According to a learned potential, on a structure that the potential relaxed and DFT didn't, Li9Ge2 (space group C2/m) has a volume by a learned potential, on a structure that it relaxed and DFT didn't of 16.81 Å³ per atom, a formation energy by a learned potential, on a structure that it relaxed and DFT didn't of -0.273 eV per atom and an energy above rivals by a learned potential, on a structure that it relaxed and DFT didn't of 32 meV per atom.
At the r2SCAN0 level, BeSiF6 (space group Fm-3m) shows a calculated least direct gap of 12.15 eV and a density of 3.18 g/cm³.
According to rev-vdW-DF2, MoSCl (space group F-43m, no. 216) has a volume of 18.9 Å³ per atom.
At the r²SCAN level, Li2Mg4Ni9P3 (space group P-3m1, no. 164) shows a density of 5.51 g/cm³, a cohesive energy of 3.93 eV/atom and a states at Fermi level of 0.28 per eV per atom.
At the r2SCAN+rVV10 level, CdPbPo2 (space group P3m1, no. 156) shows an energy of formation of -0.28 eV per atom.
According to r²SCAN, CaMgZrO4 (space group Pmc2_1, no. 26) has an energy of formation of -3.34 eV per atom.
At the r2SCAN+rVV10 level, Na4(O2)(OH)2 (space group I4/mmm, no. 139) shows a volume of 11.9 Å³ per atom.
At the r²SCAN level, Na5Mg3Mn2Se10 (space group C2/m, no. 12) (remark: the magnetic order is undecided) shows a net moment of 0.27 μB per atom.
According to r²SCAN, V5O12 (space group P-1) has a largest atomic moment of 0.72 μB, a magnetisation of 0.06 T and a lead of parallel spins over the best other order of 1 meV per magnetic atom.
According to r²SCAN, TlZrSe2 (space group P6_3/mmc, no. 194) has an energy of formation of -1.16 eV per atom.
At the r2SCAN+U level, LiFe5O8 (space group R3m, no. 160) shows an energy of formation of -1.76 eV per atom.
According to r²SCAN, Cs2KCuF6 (space group Fm-3m) has a shear modulus of 20 GPa and a Young's modulus of 52 GPa.